Simulation summary

| compound | space group | case | functional | result |
|---|---|---|---|---|
| NbBr3F6 | C2 | - | r2SCAN+rVV10 | formation enthalpy -2.13 eV per atom |
| RbSnCl3 | Pnma | - | G0W0 from r2SCAN | theoretical smallest vertical QP gap minus fundamental QP gap (G₀W₀ without e–h interaction) 0.00 eV |
| W6RhSn | Pm-3 | - | DFT (PBE) | net spin moment 0.00 μ_B/atom |
| Fe7O9F3 | P1 | - | r2SCAN+U | mass density 4.81 g/cm3; decomposition energy ΔEd (compound minus competing phases) 39 meV per atom |
| LaWC | P4/nmm | - | DFT (PBE) | formation enthalpy 0.19 eV per atom |
| BaMn2O3 | Immm | start: r²SCAN | DFT (r2SCAN) | Eg (r2SCAN starting point of G0W0) 1.41 eV |
| TlP6Cl | Pc | - | DFT-LDA | mass density 4.18 g/cm3 |
| Na5VO4(SO4) | Pc | - | DD-r2SCANH | excess of the smallest direct bandgap over the fundamental bandgap at the DD-r2SCANH level 0.02 eV |